We ran DFT-HSE06 on C-site Pb in 4H-SiC (on the 2b site with 4 Si neighbours at a mean 1.88 Å) and found that its nearest-neighbour Pb–Si distance, charge state +3 is 2.32 Å, its magnitude of the Pb displacement from its lattice site for defect charge +3 is 0.11 Å, its nearest-neighbour Pb–Si distance, charge state +2 is 2.34 Å, its magnitude of the Pb displacement from its lattice site for defect charge +2 is 0.09 Å, its nearest-neighbour Pb–Si distance, charge state +1 is 2.33 Å and its magnitude of the Pb displacement from its lattice site for defect charge +1 is 0.06 Å.
When Si-site Pb in tetragonal GeSi3 (P-4m2, tetragonal) (an ordered alloy, on the 2g site with 2 Si + 2 Ge neighbours at a mean 2.38 Å) is calculated with DFT-HSE06, the nearest-neighbour Pb–Si distance, charge state 0 is 2.57 Å and the magnitude of the Pb displacement from its lattice site for defect charge 0 is 0.01 Å.